Crystal & System & Functional & Remark & Infrared intensity I_⊥ (per cell, field perpendicular to the surface plane) [km/mol] \\
\hline
hydroxylated (101) face of α-cristobalite SiO2 with 4.9 OH nm⁻² present as single silanols & band of the Si-O stretch of O bonded to Mg and Si (the lower in wavenumber of 2 such; one mode per cell) at the reacting site before the step Mg-O-H* + HfCl4 → Mg-O-HfCl3* + HCl (earlier: MgCp2 binds at O-H and loses Cp as CpH, then H2O replaces the grafted group's Cp with OH, releasing CpH), simulation cell of 1.6 nm² & rev-vdW-DF2 & not checked against measurements; other bonds also changed, which the equation doesn't show & 52 \\